formula, system, functional, remark, thermochemical threshold E_th(0 K) [eV]
gas-phase dissociative ionization e⁻ + ZrF4(NHMe2) → ZrF4⁺ + HNMe2 + 2 e⁻, -, B2GP-PLYP-D3(BJ)//ωB97X-D3(BJ), not checked against measurements, 15.24
reaction GaH(OH)₂(g) + e⁻ → GaH(OH)(g) + OH⁻(g), -, ωB97M-V//ωB97X-D3(BJ), not checked against measurements, 2.73
"O⁻ formation from gaseous Si(O)H by electron-induced ion-pair dissociation, leaving SiH⁺", -, r2SCAN-D4//ωB97X-D3(BJ), not checked against measurements, 12.94
the gas-phase dissociative electron attachment e⁻ + HC3N → NCC + CH⁻, parent molecule: cyanoacetylene, B2GP-PLYP-D3(BJ)//ωB97X-D3(BJ), not checked against measurements, 8.17
reaction TaHCl(g) + e⁻ → TaH⁻(g) + Cl(g), -, ωB97M-V//ωB97X-D3(BJ), not checked against measurements; a ground state's spin is unsure, 4.02
the gas-phase dissociative ionization e⁻ + InH2(tBu) → InH2⁺ + tBu + 2 e⁻, -, CCSD(T)//ωB97X-D3(BJ), not checked against measurements, 8.98
gas-phase dissociative ionization e⁻ + SnH2(NMe2)2 → SnH2(NMe2)⁺ + NMe2 + 2 e⁻, -, PBE0-D3(BJ)//ωB97X-D3(BJ), not checked against measurements, 8.95
the gas-phase dissociative electron attachment e⁻ + Sn(NHMe)(NEtMe) → Sn(NHMe) + NEtMe⁻, -, B2GP-PLYP-D3(BJ)//ωB97X-D3(BJ), not checked against measurements, 2.11
the gas-phase ion-pair formation e⁻ + In(allyl) → In⁺ + allyl⁻ + e⁻, -, ωB97M-V//ωB97X-D3(BJ), not checked against measurements; a structure keeps a stray imaginary mode, 7.15
ionizing electron–Mo(C₂H₄)(CO) collision producing Mo(CO) + C₂H₄⁺ + 2e in the gas phase, -, r2SCAN-D4//ωB97X-D3(BJ), not checked against measurements; a ground state's spin is unsure, 11.87
gas-phase ion-pair formation e⁻ + MoMe3 → MoMe2⁺ + CH3⁻ + e⁻, -, ωB97M-V//ωB97X-D3(BJ), not checked against measurements, 9.76
gas-phase dissociative ionization e⁻ + TiCpF3 → TiCpF2⁺ + F + 2 e⁻, -, B2GP-PLYP-D3(BJ)//ωB97X-D3(BJ), not checked against measurements, 13.00
the gas-phase dissociative ionization e⁻ + Hf(NMe2)3 → Hf(NMe2)2 + NMe2⁺ + 2 e⁻, -, B2GP-PLYP-D3(BJ)//ωB97X-D3(BJ), "not checked against measurements; a ground state's spin is unsure; the ion is taken intact, though it has a lower isomer", 12.60
gas-phase dissociative electron attachment e⁻ + PH2(NEt2) → PH(NEt2)⁻ + H, -, ωB97M-V//ωB97X-D3(BJ), not checked against measurements, 2.36
the gas-phase dissociative ionization e⁻ + Al(OH)3 → Al(OH)2 + OH⁺ + 2 e⁻, -, ωB97M-V//ωB97X-D3(BJ), not checked against measurements, 18.54
the gas-phase ion-pair formation e⁻ + Si(OMe)2(OEt) → Si(OMe)(OEt)⁺ + OCH3⁻ + e⁻, -, B2GP-PLYP-D3(BJ)//ωB97X-D3(BJ), not checked against measurements, 9.67